First-principles data

r2SCAN predicts that ZrRuSi (Cc) has a cell parameter a of 9.970 Å, a b of 11.53 Å and a c-axis lattice parameter of 6.689 Å.

r2SCAN gives Rh₈CoNi (P2/m) a calculated bandgap of 0.00 eV.

LDA gives InAl₅P₆ (C222) a calculated largest eigenvalue gap in the neighborhood of the Fermi level of 1.498 eV and a calculated gap between the highest occupied and lowest unoccupied levels of 1.498 eV.

HSE06 predicts that the (001) surface of Mn6Co5Ni (Immm) (6.0 Å film) has a net magnetic moment μ of 2.79 μ_B/atom.